According to r²SCAN on HSE06 geometries, Sc on Sn's site in rutile SnO2 [P42/mnm] (charge 0, spin 1/2, about Cs symmetry) has a net spin magnetization summed over all O sites of 1.04 electrons, a net spin magnetization summed over all Sc sites of -0.01 electrons and a net spin magnetization summed over all Sn sites of -0.03 electrons.